{"formula": "ordered Mg0.5Zn1.5SiO4", "sg": "C2", "case": "neutral Zn vacancy (V_Zn) (site 2 of 2), 28-atom simulation cell", "xc": "DFT (r2SCAN)", "mean radial displacement of the defect's first coordination shell (positive outward) [Å]": 0.144, "maximum displacement of a host atom from its unrelaxed position [Å]": 0.330}
{"formula": "Ta3TiCo12", "sg": "Immm", "xc": "DFT (PBEsol)", "formation energy per atom [eV per atom]": -0.2}
{"formula": "Ba3Mn2WO9", "sg": "P-3m1", "xc": "TASK", "largest atomic spin magnetic moment [μB]": 3.935}
{"formula": "Pt8Pd", "sg": "I4/mmm", "xc": "BEEF-vdW", "density of electronic states g(E) within roughly 0.2 eV on either side of the Fermi level [states/eV per atom]": 1.878}
{"formula": "BaAg2BSe4", "sg": "I-42m", "case": "(100) facet, slab thickness = 10.2 Å", "xc": "DFT (r2SCAN)", "work function Φ [eV]": 5.3}
{"formula": "BaCu2In", "sg": "P63/mmc", "case": "(10-10) facet, slab thickness = 3.9 Å", "xc": "DFT (LDA)", "remark": "doubtful: it includes the strain energy of another functional's geometry", "surface energy [J/m^2]": 1.0}
{"formula": "ZrAgZnSn", "sg": "Pmmm", "case": "neutral antisite Zr on the Zn sublattice (Zr_Zn), 32-atom simulation cell", "xc": "vdW-DF2", "density of electronic states g(E) within roughly 0.4 eV on either side of the Fermi level [states/eV per atom]": 0.425}
{"formula": "CaPd2Au4", "sg": "I4/mmm", "case": "Cd substituting for Pd (Cd_Pd), substitution level 1/8", "xc": "PET-OMat-S (machine-learned potential)", "substitutional energy [eV]": -0.3}
{"formula": "Y2NiIn", "sg": "P4/mmm", "xc": "MACE-MPA-0 (machine-learned potential)", "average volume per atom [Å³ per atom]": 23}
{"formula": "Rh3Co7", "sg": "Amm2", "xc": "DFT (r2SCAN)", "lattice parameter a [Å]": 4.104, "cell parameter along the b axis [Å]": 12.95, "c-axis length [Å]": 4.461, "ρ_calc [g/cm^3]": 10.11, "mean distance to the closest neighbouring atom [Å]": 2.507, "closest atom–atom distance [Å]": 2.471}
{"formula": "Mo3CoNi2Si3", "sg": "Imm2", "case": "(010) facet, slab thickness = 8.1 Å", "xc": "DFT (PBEsol)", "work function Φ [eV]": 4.8}
{"formula": "CuAsSe2", "case": "(100)-oriented film, ~8 Å thick, indexed on the ordered crystal's axes, outermost As replaced by P", "xc": "hybrid DFT (HSE06)", "calculated smallest valence-to-conduction band gap at the same k-point [eV]": 1.146}
{"formula": "strontium selenate", "sg": "Cmcm", "case": "(100) facet, slab thickness = 11.2 Å", "xc": "hybrid DFT (HSE06)", "surface energy [J/m^2]": 0.2}
{"formula": "ZrSnPtS6", "sg": "P3m1", "case": "Ta substituting for Zr (Ta_Zr), substitution level 1/4", "xc": "r²SCAN+D3(BJ)", "lattice parameter a [Å]": 3.592, "c-axis length [Å]": 16.99, "average of the 6 shortest interatomic distances from the doping site [Å]": 2.475, "change in cell volume per atom [%]": -1.292}
{"formula": "ordered WS1.4Se0.6", "sg": "Cm", "case": "2D sheet, 1 monolayer", "xc": "TM", "remark": "doubtful", "conduction band minimum below the vacuum level [eV]": 3.7}
{"formula": "Ge5Si", "sg": "C2/m", "case": "(001) facet, 10.2-Å-thick slab passivated with hydrogen", "xc": "PET-OMAD-S (machine-learned potential)", "surface formation energy with respect to the bulk and H2 molecules [J/m^2]": 0.467}
{"formula": "TaPd", "sg": "P4/nmm", "case": "Y substituting for Pd (Y_Pd), substitution level 1/16", "xc": "PET-OMat-S (machine-learned potential)", "substitutional energy [eV]": 2.1}
{"formula": "ordered Zr0.5Ti0.5Ni2Si6", "sg": "C2/m", "xc": "hybrid DFT (HSE06)", "remark": "doubtful: it includes the strain energy of another functional's geometry", "formation energy per atom [eV per atom]": -0.3}
{"formula": "CaScAu4Al2", "sg": "R-3m", "case": "Ga substituting for Al (Ga_Al), substitution level 1/8", "xc": "DFT (PBEsol)", "density of electronic states g(E) within roughly 0.4 eV on either side of the Fermi level [states/eV per atom]": 0.398}
{"formula": "CeMnFeGe2", "sg": "I-4m2", "xc": "DFT (PBEsol)", "average volume per atom [Å³ per atom]": 16}
{"formula": "LaScAl2O6", "sg": "Imm2", "case": "(100) facet, slab thickness = 10.6 Å", "xc": "DFT (LDA)", "remark": "doubtful: it includes the strain energy of another functional's geometry", "surface energy [J/m^2]": 1.5}
{"formula": "Ta4Ru5Zn", "sg": "P4/mmm", "case": "(110) facet, slab thickness = 8.9 Å", "xc": "hybrid DFT (HSE06)", "work function Φ [eV]": 4.7}
{"formula": "MgSc2SnO6", "sg": "P-3m1", "case": "(10-10) facet, slab thickness = 8.7 Å", "xc": "mBEEF", "valence band maximum below the vacuum level [eV]": 5.8}
{"formula": "RhSn2", "sg": "I4/mcm", "case": "Pd substituting for Rh (Pd_Rh), substitution level 1/8", "xc": "DFT (PBEsol)", "density of electronic states g(E) within roughly 0.4 eV on either side of the Fermi level [states/eV per atom]": 0.373}